Computed values

Task: estimate the r2SCAN+rVV10 result for AgSn₃Se₄ (I4/mmm, tetragonal).
Answer: N(E_F) including spin-orbit coupling 0.35 per eV per atom

Task: estimate the r2SCAN+U result for Co₃B₇O₁₃I (R3c, rhombohedral).
Answer: slope of E_g versus pressure 1.6 meV/GPa, computed derivative of the band gap with respect to ln V -0.24 eV, computed logarithmic volume derivative of the minimum direct bandgap -0.60 eV, fractional change in magnetic moment per fractional change in volume 0.04 and hydrostatic bulk modulus 155 GPa

Task: estimate the r2SCAN result for Ca2Au5Zn4 (Immm).
Answer: Au 5d orbital occupancy per atom 9.8, centre of gravity of the occupied Au 5d states with respect to the Fermi energy -4.84 eV, Zn 3d orbital occupancy per atom 10 and centre of gravity of the occupied Zn 3d states with respect to the Fermi energy -7.56 eV

Q: What does r2SCAN give for HfV₄Ru₅ (P4/mmm, tetragonal)?
A: The Hf 5d orbital occupancy per atom is 3.0, the centre of gravity of the occupied Hf 5d states with respect to the Fermi energy is -2.38 eV, the V 3d orbital occupancy per atom is 3.8, the centre of gravity of the occupied V 3d states with respect to the Fermi energy is -2.85 eV, the Ru 4d orbital occupancy per atom is 7.3 and the centre of gravity of the occupied Ru 4d states with respect to the Fermi energy is -3.39 eV.

Task: estimate the r2SCAN shifted to the HSE06 gap result for Na₂RuCl₆ (P2₁/c, monoclinic).
Answer: computed E_onset − E_g 0.00 eV, E_onset (direct absorption, α = 10/μm) 1.99 eV, direct absorption coefficient at 589 nm 11 per μm and ideal solar cell efficiency for a 0.5 μm thick absorber with direct absorption only 20.0 %

Task: estimate the r2SCAN result for LuNiB₄ (Pbam, orthorhombic).
Answer: magnitude of the Ni quadrupole coupling constant 12.3 MHz and highest-frequency Ni NQR line 6.21 MHz

Task: estimate the r2SCAN result for Rb₂NaHoF₆ (Fm3̄m, cubic).
Answer: effective mass of electrons 0.51 m_0

Q: What does r2SCAN give for SrMgCu (P6̄2m, hexagonal)?
A: The elastic shear modulus is 13.3 GPa, the modulus of elasticity in tension is 35.5 GPa, the lateral contraction ratio ν is 0.33, the crystal density is 3.77 g/cm^3, the hydrostatic bulk modulus is 34.6 GPa and the universal anisotropy is 0.55.

Q: What does HSE06 give for Rb2KIrF6 (C2/m)?
A: The computed direct band gap is 4.78 eV, the computed E_g (with SOC) is 4.41 eV and the computed lowest direct energy gap with spin–orbit effects is 4.46 eV.

Q: What does r2SCAN+rVV10 give for Sn₆P₂Se₃S (C2/m, monoclinic)?
A: The B_0 is 64 GPa.

Q: What does r2SCAN+rVV10 give for Hg3Tl4S2 (C2/m)?
A: The N(E_F) including spin-orbit coupling is 0.14 per eV per atom.

Task: estimate the r2SCAN result for CrNiAl₁₂ (Amm2, orthorhombic).
Answer: plasma frequency 2.55 eV, RMS Fermi velocity 3.53 ×10⁵ m/s, ρ_0 × λ 30.9 ×10⁻¹⁶ Ω m², minimum plasma frequency 1.67 eV, maximum plasma frequency 3.53 eV and figure of merit ρλ along the optimal transport axis 17.6 ×10⁻¹⁶ Ω m²

Task: estimate the r2SCAN result for TiNiIr₂ (P4/mmm, tetragonal).
Answer: computed E_g (with SOC) 0.00 eV

Task: estimate the r2SCAN result for AgAsS (Pnma, orthorhombic).
Answer: bulk/shear modulus ratio 4.06, speed of sound (longitudinal) 3.73 km s⁻¹, transverse sound velocity 1.61 km s⁻¹, mean sound speed 1.82 km s⁻¹, θ_Debye 189 K and minimal lattice thermal conductivity (k_min) 0.47 W m-1 K-1

Task: estimate the r2SCAN result for 6H-Ba₃ZnRu₂O₉.
Answer: elastic modulus c11 203 GPa, elastic modulus c12 87.4 GPa, elastic modulus c13 71.4 GPa, elastic modulus c33 222 GPa and elastic modulus c44 40.5 GPa

Q: What does r2SCAN give for Sc₆Rh₅Cu (Immm, orthorhombic)?
A: The interband contribution to ε_2 at 0.5 eV is 125, the interband contribution to ε_2 at 0.75 eV is 51, the interband contribution to ε_2 at 1 eV is 30, the interband contribution to ε_2 at 1.25 eV is 19, the interband contribution to ε_2 at 1.5 eV is 14 and the interband contribution to ε_2 at 2 eV is 9.6.

Q: What does HSE06 give for Cs₂B₁₂Cl₁₂ (Fm3̄, cubic)?
A: The computed direct band gap is 4.77 eV and the computed E_g (with SOC) is 4.77 eV.

Q: What does r2SCAN+rVV10 give for C3H5N4NaO6 (P21/c)?
A: The C 2p orbital occupancy per atom is 2.7, the occupied C 2p band centre relative to the VBM is -5.18 eV, the O 2p orbital occupancy per atom is 4.5, the occupied O 2p band centre relative to the VBM is -3.26 eV, the N 2p orbital occupancy per atom is 2.7 and the occupied N 2p band centre relative to the VBM is -6.96 eV.

Q: What does r2SCAN give for CsPaV₂O₇ (P4/mmm, tetragonal)?
A: The magnitude of the V quadrupole coupling constant is 0.860 MHz and the highest-frequency V NQR line is 0.184 MHz.

Task: estimate the HSE06 result for La₂ScVO₆ (P2₁/c, monoclinic).
Answer: computed E_gap 2.9 eV

Q: What does HSE06 give for ThCoSb (F4̄3m, cubic)?
A: The computed E_gap is 1.1 eV.

Task: estimate the r2SCAN result for Y₂ScPtGa₃Ge₂ (Amm2, orthorhombic).
Answer: Ge-4p N(E_F) per eV per Ge atom 0.18

Q: What does r2SCAN+rVV10 give for BaPdPtSb2 (I4/mmm)?
A: The elastic modulus c11 is 123 GPa, the elastic modulus c12 is 65.9 GPa, the elastic modulus c13 is 69.3 GPa, the elastic modulus c33 is 148 GPa, the elastic modulus c44 is 40.7 GPa and the elastic modulus c66 is 37.9 GPa.

Q: What does HSE06 give for CoPt₅As (P4/mmm, tetragonal)?
A: The computed E_gap is 0.0 eV.

Task: estimate the r2SCAN result for Sc₂RhIr (P4/mmm, tetragonal).
Answer: average QTAIM charge of Sc 1.61 e, average QTAIM charge of Rh -1.48 e and average QTAIM charge of Ir -1.73 e

Task: estimate the r2SCAN result for Sc6Sb2TeSe3 (C2/m).
Answer: principal EFG component V_zz at the Sb site -0.52 ×10²¹ V/m², η of the EFG at Sb 0.07, magnitude of the Sb quadrupole coupling constant 6.80 MHz, highest-frequency Sb NQR line 2.04 MHz, principal EFG component V_zz at the Te site 3.59 ×10²¹ V/m² and η of the EFG at Te 0.33

Q: What does r2SCAN give for Ir-193 Moessbauer spectrometry of SrMgIrZn (R3m, rhombohedral)?
A: The δ_IS (Ir, rel. to Ir metal) is 0.96 mm/s.

Task: estimate the r2SCAN result for LaNbO₄ (I4₁/amd, tetragonal).
Answer: energy separation ΔE to the next valence band 0.00 eV

Q: What does r2SCAN give for GdRu₄B₄ (I4₁/acd, tetragonal)?
A: The Gd-5d N(E_F) per eV per Gd atom is 0.51, the Gd-4f N(E_F) per eV per Gd atom is 0.056, the Ru-4d N(E_F) per eV per Ru atom is 1.22 and the B-2p N(E_F) per eV per B atom is 0.21.

Task: estimate the r2SCAN+U result for CoZrF6 (R-3m).
Answer: valence-band separation E_v1 − E_v2 within the VBM spin channel 0.00 eV

Q: What does r2SCAN+rVV10 give for Sr₂Bi₄Sb (Fmmm, orthorhombic)?
A: The plasma frequency is 5.75 eV, the RMS Fermi velocity is 9.38 ×10⁵ m/s, the ρ_0 × λ is 14.6 ×10⁻¹⁶ Ω m², the minimum plasma frequency is 4.83 eV, the maximum plasma frequency is 6.17 eV and the figure of merit ρλ along the optimal transport axis is 12.7 ×10⁻¹⁶ Ω m².

Task: estimate the r2SCAN+rVV10 result for MoSe₃SBr (P1̄, triclinic).
Answer: ΔE_f -0.5 eV/atom